Calculated properties

## Rb2ReCl6 (Fm-3m), neutral Cl vacancy, 36-atom cell
DFT-r2SCAN results
remark: not the ground state
mean radial shift ⟨Δr⟩ of the defect's first neighbours (negative if inward): -0.062 Å
maximum change in position of a host atom: 0.205 Å

## TlCoCl3 (P63/mmc, #194), V_Co× center, calculated in a cell of 30 atoms
DFT-r2SCAN results
mean radial shift ⟨Δr⟩ of the defect's first neighbours (negative if inward): 0.195 Å
maximum change in position of a host atom: 0.230 Å